Computed values

crystal, system, theory, remark, 0 K dissociation energy [eV]
gas-phase dissociation In(NHMe)3⁺ → In(NHMe)2⁺ + NHMe, -, ωB97M-V//ωB97X-D3(BJ), not checked against measurements, 1.58
"anion dissociation (PtBr2(CO)⁻ → PtBr(CO) + Br⁻, gas phase)", -, ωB97M-V//ωB97X-D3(BJ), not checked against measurements, 1.92
the gas-phase dissociation Rh(hfac)(C2H4)⁺ → Rh(hfac)⁺ + C2H4, hfac: hexafluoroacetylacetonato, ωB97M-V//ωB97X-D3(BJ), not checked against measurements, 1.92
gas-phase dissociation GaMe2(OEt)⁻ → GaMe2⁻ + OEt, -, ωB97M-V//ωB97X-D3(BJ), not checked against measurements; a structure keeps a stray imaginary mode; the ion is at best metastable, 3.02
gas-phase dissociation AuCl(CNMe)⁻ → AuCl + CNMe⁻ (as loosely held pieces), CNMe: methyl isocyanide, ωB97M-V//ωB97X-D3(BJ), not checked against measurements, 3.46
reaction Mo(N2)⁺(g) → Mo⁺(g) + N2(g), -, ωB97M-V//ωB97X-D3(BJ), not checked against measurements, 0.62
the gas-phase dissociation SF4Br⁺ (in loosely held pieces) → SF3Br + F⁺, -, ωB97M-V//ωB97X-D3(BJ), not checked against measurements, 10.46
dissociation of CoI⁺ into Co and I⁺ in the gas phase, -, ωB97M-V//ωB97X-D3(BJ), "not checked against measurements; includes a large, rough spin-orbit shift", 4.87
unimolecular decomposition IrO2F2⁻ → F + IrO2F⁻ in vacuum, -, ωB97M-V//ωB97X-D3(BJ), "not checked against measurements; unsure, as CCSD(T) disagrees", 3.75
gas-phase dissociation Nb(NtBu)H3⁻ → NbH3⁻ + NtBu, -, ωB97M-V//ωB97X-D3(BJ), "not checked against measurements; unsure, as CCSD(T) disagrees; the double hybrid and the other functionals disagree", 5.56
gas-phase dissociation GeMe(OH)⁺ → Ge(OH) + CH3⁺, -, ωB97M-V//ωB97X-D3(BJ), not checked against measurements, 4.08
the gas-phase dissociation SnH3Me⁻ → SnH2Me⁻ + H, -, ωB97M-V//ωB97X-D3(BJ), not checked against measurements; the ion is at best metastable, 0.89
gas-phase dissociation Ru(CO)4(thf)⁺ → Ru(CO)4⁺ + THF, thf: tetrahydrofuran, ωB97M-V//ωB97X-D3(BJ), not checked against measurements, 1.32
gas-phase dissociation of the loosely bound CHFCl2⁻ complex into CHFCl⁻ and Cl, -, ωB97M-V//ωB97X-D3(BJ), not checked against measurements, 3.00
the gas-phase dissociation SeBr2⁻ → SeBr⁻ + Br, -, ωB97M-V//ωB97X-D3(BJ), not checked against measurements, 1.93
gas-phase dissociation WO2(OH)(OtBu)⁺ → WO2(OtBu) + OH⁺, -, ωB97M-V//ωB97X-D3(BJ), not checked against measurements, 8.12
gas-phase dissociation Ta(NEtMe)3⁺ → Ta(NEtMe)2⁺ (rearranged) + NEtMe, -, ωB97M-V//ωB97X-D3(BJ), not checked against measurements; a ground state's spin is unsure, 4.35
gas-phase dissociation SiH2(OMe2)⁻ (in loosely held pieces) → SiH(OMe2)⁻ (as loosely held pieces) + H, -, ωB97M-V//ωB97X-D3(BJ), not checked against measurements, 3.15
gas-phase unimolecular decomposition of the CF3CH2OCF2CHF2 cation to the CF3CH2OCF2 cation and neutral CHF2, "parent molecule: 1,1,2,2-tetrafluoroethyl 2,2,2-trifluoroethyl ether", ωB97M-V//ωB97X-D3(BJ), not checked against measurements, 0.50
gas-phase dissociation AlH3(NHMe2)⁺ → AlH3 + HNMe2⁺, -, ωB97M-V//ωB97X-D3(BJ), not checked against measurements, 0.84
gas-phase dissociation Ti(OEt)⁻ → Ti + OEt⁻, -, ωB97M-V//ωB97X-D3(BJ), not checked against measurements; a ground state's spin is unsure, 3.01
the gas-phase dissociation OsBr2⁺ → OsBr + Br⁺, -, ωB97M-V//ωB97X-D3(BJ), "not checked against measurements; includes a large, rough spin-orbit shift", 6.00
gas-phase dissociation MoO2Cl2(py)⁻ → MoOCl2(py)⁻ + O, py: pyridine, ωB97M-V//ωB97X-D3(BJ), not checked against measurements; spin-contaminated, 6.03
gas-phase dissociation Ta(NtBu)(NEtMe)⁻ → Ta(NEtMe) + NtBu⁻, -, ωB97M-V//ωB97X-D3(BJ), not checked against measurements, 6.22